DFT results

Calculations on Br in place of one Al atom 5.4 Å below the Al-terminated Al3Ti(110) surface with RPBE on rescaled rev-vdW-DF2 geometries (remark: the same calculation in rev-vdW-DF2 missed its lab check on pure metals) yield a substitution energy (Br taken from gaseous HBr minus ½ H2, Al returned to solid Al) of 2.61 eV.